DFT results

Calculations on a surface Al atom (bonded to 3 N, and to C of the adsorbate; 0.1 Å below the adsorbate-free surface's top heavy atom) beside reacted SiMe3Cl (split into C3H9Si (on Al and N) and Cl (on Al)) on bare AlN (10-10) substrate (adsorption density 1.08 nm⁻²) with r2SCAN+rVV10 (remark: other products may be lower) yield a smallest bond length d(Al–N) of 1.75 angstrom, a largest bond length d(Al–N) of 1.86 angstrom and an Al(surface)-C(adsorbate) bond distance of 2.26 angstrom.
With PBEsol, we obtain for layered hexagonal (held flat) GaN with La on 8.33% of the cation sites (clamped to the wurtzite phase's (0001) plane at -1% biaxial strain, one quasi-random Ga44La4N48 cell) (remark: not checked against measurements) a lattice parameter a of 3.220 angstrom and a c-axis lattice constant of 5.595 angstrom.
With harmonic transition-state theory on optB88-vdW//rev-vdW-DF2, we obtain for the reaction CH2OH* → CHOH* + H* on Ru(10-11) (remark: the same calculation in rev-vdW-DF2 missed its lab check on barriers) a log10 of the forward rate coefficient in s⁻¹ at 200 °C of 10.1, a log10 of the forward rate coefficient in s⁻¹ at 300 °C of 10.7, a log10 of the forward rate coefficient in s⁻¹ at 400 °C of 11.1 and a log10 of the reverse rate constant in s⁻¹ at 300 °C, per site at unit coverages of 7.2.
With LDA, we obtain for anatase-phase TiO2 in which 1 Y and 1 P replace Ti atoms in a cell of 8 formula units (energetically most favorable arrangement found, no external stress, Cm space group, axes of the anatase parent cell with a ≤ b) (remark: not checked against measurements; the anatase cell is partly reconstructed) a lattice parameter a of 3.504 angstrom, a lattice constant b of 3.724 angstrom, a c lattice parameter of 10.253 angstrom, a unit-cell volume per formula unit (V/Z) of 33.17 Å^3 and a maximum absolute deviation of the lattice angles α, β, γ from 90° of 7.3 degrees.
Calculations on the hafnium platinum silicide HfPtSi [No. 62] (at the r2SCAN equilibrium geometry, lattice constants ordered b < a < c) with r²SCAN (remark: its Fermi surface is small, so slight doping could change this greatly) yield an areal ballistic conductance for transport normal to the (111) plane of 0.0539 ×10¹⁵ S/m².
Calculations on gaseous MoI4 (10 Pa diluted in 100 Pa N2) with PBE0-D3(BJ) (remark: not checked against measurements; a ground state's spin is unsure) yield a log10 of the equilibrium monomer fraction at 100 °C, per formula unit of 0.0, a log10 of the equilibrium monomer fraction at 200 °C, per formula unit of 0.0, a log10 of the equilibrium monomer fraction at 300 °C, per formula unit of 0.0 and a log10 of the equilibrium monomer fraction at 400 °C, per formula unit of 0.0.
Calculations on Cr(Hf) in m-HfO2 with r2SCAN with HSE06 band edges (remark: less sure for a partly filled d or f shell; the host's gap may be too narrow; this method missed its lab check) yield a trap level Et − Ev (+1/+2) of 0.77 eV, a trap depth Ec − Et (+1/+2) of 4.91 eV, a trap level Et − Ev (0/+1) of 1.13 eV, a trap depth Ec − Et (0/+1) of 4.55 eV, a trap level Et − Ev (-1/0) of 1.79 eV and a trap depth Ec − Et (-1/0) of 3.89 eV.
With HISS, we obtain for regular Hf-O bonding site near the all-amorphous interface of HfO2 on Al2O3 (1.3 Å into the amorphous HfO2 from interface 1, total charge 0, reaction: Hf-O + H2 → Hf-H + H-O) (remark: one path at one site in one model; the bonds that change differ from those named; not checked against measurements) an activation barrier in the forward direction of 0.15 eV, a reverse reaction barrier of 0.97 eV and a reaction energy of -0.82 eV.